First-principles data

We ran r²SCAN on the 13 O atoms (those within 4 Å of the defect) at an O vacancy holding one H (charge -1; as H on metal; the missing O was bonded to 2 Ga and 2 Zn; nearest metals Zn at 2.0 Å, Ga at 2.0 Å, Zn at 2.0 Å, Ga at 2.4 Å and Zn at 3.3 Å) in amorphous InGaZnO4 (remark: not checked against measurements; a learned potential made the glass; metals trap two of the electrons, and in HSE06 such forms are almost never as stable as charge +1; without the cell's charged background, about 0.2 eV higher per unit of positive charge) and found that its average initial-state O 1s BE shift vs. the same atoms in the defect-free cell is -0.20 eV.

When the etch step (*O)3SiCl + HCl(g) + H2O(g) → (*O)2SiCl2 + *OH + H2O(g) (HCl breaking the Si-O back bond, with H2O as the proton's relay) on a-SiO2 (4.1 OH/nm²) (at the Si atom initially coordinated to three O at 1.60, 1.62 and 1.64 Å and one Cl at 2.04 Å, breaking the 1.64 Å bond, 1.45 nm² supercell) is calculated with transition-state theory on r²SCAN+rVV10 (remark: this method missed its lab check on barriers; one patch of a glass that a learned potential made; one site of one small amorphous model; the reference surface relaxed to a lower form; the surface is metastable, as it has a lower form), the log₁₀[k(25 °C)/s⁻¹] for reaction from the adsorbed complex is -7.9, the log₁₀[k(250 °C)/s⁻¹] for reaction from the adsorbed complex is 0.4 and the log₁₀[k(600 °C)/s⁻¹] for reaction from the adsorbed complex is 4.8.

When an O atom (bonded to 1 In and 3 Zn; 3.44 Å from the defect) at interstitial H (charge -1; as a hydroxyl; nearest metals Zn at 2.2 Å, Zn at 2.3 Å, Zn at 2.4 Å, Zn at 2.6 Å and In at 2.8 Å) in amorphous In-Zn oxide (In:Zn = 1:3) is calculated with r²SCAN (remark: not checked against measurements; a learned potential made the glass; it may ionize in a larger cell; metals trap two of the electrons, and in HSE06 such forms are almost never as stable as charge +1; without the cell's charged background, about 0.2 eV higher per unit of positive charge; with the core hole its sign may differ), the initial-state O 1s core-level binding energy shift relative to the O average in the defect-free film is -0.25 eV and the initial-state O 1s core-level binding energy shift relative to the same atom in the defect-free structure is -0.23 eV.

When the gas-phase ion-pair formation e⁻ + SiH2(OMe)2 → SiH(OMe)2⁺ + H⁻ + e⁻ is calculated with ωB97M-V//ωB97X-D3(BJ) (remark: not checked against measurements), the thermochemical onset at 0 K is 9.53 eV.

When the gas-phase dissociative electron attachment e⁻ + nBuNH2 → nPr⁻ + CH2NH2 (parent molecule: butylamine) is calculated with ωB97M-V//ωB97X-D3(BJ) (remark: not checked against measurements), the thermochemical onset at 0 K is 3.49 eV.

When an O atom (neighbours In at 2.03 Å (which has 5 O), In at 2.19 Å (6 O), In at 2.21 Å (6 O), In at 2.22 Å (5 O); 2.58 Å from the defect) at an O vacancy (charge +2; the missing O was bonded to 4 In; nearest metals In at 1.9 Å, In at 2.3 Å, In at 2.6 Å, In at 2.8 Å and In at 3.0 Å) in In2O3 (amorphous) is calculated with r²SCAN (remark: such values missed their lab check; a learned potential made the glass), the C_Q(¹⁷O) is 2.17 MHz and the η (EFG) is 0.50.

When oxygen vacancy near the a-SiO2/a-InGaZnO4 interface (3.1 Å into the amorphous InGaZnO4 from interface 2, total charge 0, reaction: the O vacancy + H2 → 2 H on its cations) is calculated with HSE06 (remark: one path at one site in one model; an end point may not be fully relaxed; more than one step, with one saddle converged; not checked against measurements), the transition-state energy relative to the isolated neutral site and gas-phase H2 is 1.34 eV.

We ran PBEsol on a 2-atom Au cluster on bare β-Si3N4(0001) (unreacted with the surface) (remark: the same calculation in r2SCAN+rVV10 missed its lab check; the surface is metastable, as it has a lower form; the flat form isn't level) and found that its energy of the heaped or upright form less the flat-lying form is 0.85 eV.

We ran r²SCAN+rVV10 on a substitutional gallium impurity at the boron site (Ga_B) in hexagonal boron nitride and found that its QTAIM charge of the Ga atom with the defect in the 0 charge state is 1.72 e and its QTAIM charge of the Ga atom with the defect in the -2 charge state is 1.17 e.

When cleavage along the (01-12) plane of elemental ruthenium in P63/mmc (split where the atomic layer spacing is 0.53 Å) is calculated with RPBE on rescaled r²SCAN geometries (remark: not checked against measurements), the relaxed cleavage energy (sum over both faces, 1×1 cell) is 5.69 J/m², the rigid W_sep (both faces together, unrelaxed) is 5.98 J/m² and the maximum traction under rigid separation (estimated at the r2SCAN peak-traction opening) is 37.9 GPa.

We ran HSE06 on Hf on Se's site in free-standing monolayer 2H-WSe2 and found that its stable charge state at midgap Fermi level is 0.00 e, its upper limit of the stable charge-state range is 1 e and its minimum stable charge state is 0.00 e.

When an O atom (bonded to 3 In; 3.88 Å from the defect) at an O vacancy (charge 0; the missing O was bonded to 4 In; nearest metals In at 1.8 Å, In at 2.2 Å, In at 2.3 Å, In at 2.4 Å and Ga at 3.6 Å) in amorphous InGaO_x (In/Ga = 3/1) is calculated with r²SCAN (remark: not checked against measurements; a learned potential made the glass; with the core hole its sign may differ), the initial-state O 1s core-level binding energy shift relative to the O average in the defect-free film is -0.44 eV and the initial-state O 1s core-level binding energy shift relative to the same atom in the defect-free structure is -0.22 eV.